Compound	Symmetry	Theory	Result
In3PdPt2Y3	P-62m	PBEsol+SOC	resistivity rise at 300 K 0.35 % per K; resistivity at 77 K 7.6 μΩ cm; resistivity of 8nm wire along best of three axes at 300 K 28 μΩ cm; current weighted mean free path at 300 K 6.0 nm; Drude lifetime at 300 K 9.7 fs; electronic thermal conductivity by Wiedemann Franz at 300 K 19 W/(m K)
BiMgZr	P4/nmm	PBEsol+SOC	resistivity rise at 300 K 0.36 % per K; resistivity at 77 K 2.4 μΩ cm; resistivity of 8nm wire along best of three axes at 300 K 34 μΩ cm; current weighted mean free path at 300 K 23 nm; Drude lifetime at 300 K 41 fs; electronic thermal conductivity by Wiedemann Franz at 300 K 47 W/(m K)
AuInZr6	Pm-3	PBEsol+SOC	resistivity rise at 300 K 0.36 % per K; resistivity at 77 K 6.7 μΩ cm; resistivity of 8nm wire along best of three axes at 300 K 60 μΩ cm; current weighted mean free path at 300 K 5.6 nm; Drude lifetime at 300 K 11 fs; electronic thermal conductivity by Wiedemann Franz at 300 K 18 W/(m K)
Hf3N	P6322	DFT (r2SCAN)	resistivity rise at 300 K 0.36 % per K; resistivity at 77 K 13 μΩ cm; resistivity of 8nm wire along best of three axes at 300 K 61 μΩ cm; current weighted mean free path at 300 K 7.1 nm; Drude lifetime at 300 K 16 fs; electronic thermal conductivity by Wiedemann Franz at 300 K 10 W/(m K)
AuBiYb	P63mc	DFT (r2SCAN)	resistivity rise at 300 K 0.34 % per K; resistivity at 77 K 20 μΩ cm; current weighted mean free path at 300 K 13 nm; Drude lifetime at 300 K 19 fs; electronic thermal conductivity by Wiedemann Franz at 300 K 8.5 W/(m K); plasma energy 1.7 eV
τ-B6Ni21Zr2	-	DFT (r2SCAN)	resistivity rise at 300 K 0.40 % per K; resistivity at 77 K 3.1 μΩ cm; resistivity of 8nm wire along best of three axes at 300 K 41 μΩ cm; current weighted mean free path at 300 K 5.9 nm; Drude lifetime at 300 K 18 fs; electronic thermal conductivity by Wiedemann Franz at 300 K 27 W/(m K)
Al12Mg17	I-43m	DFT (r2SCAN)	resistivity rise at 300 K 0.38 % per K; resistivity at 77 K 1.9 μΩ cm; resistivity of 8nm wire along best of three axes at 300 K 37 μΩ cm; current weighted mean free path at 300 K 13 nm; Drude lifetime at 300 K 15 fs; electronic thermal conductivity by Wiedemann Franz at 300 K 48 W/(m K)
Sr2Ca6Ir	Fm-3m	PBEsol+SOC	resistivity rise at 300 K 0.35 % per K; resistivity at 77 K 5.8 μΩ cm; resistivity of 8nm wire along best of three axes at 300 K 61 μΩ cm; current weighted mean free path at 300 K 12 nm; Drude lifetime at 300 K 32 fs; electronic thermal conductivity by Wiedemann Franz at 300 K 26 W/(m K)